Calculated properties

Within DFT-r2SCAN, ZnCu₂FeCa₂As₄ (P3m1) is found to have a G of 29 GPa and an E of 76 GPa. SrKAs (P4/nmm) was studied in DFT-r2SCAN, where its G equals 6 GPa and its E equals 15 GPa.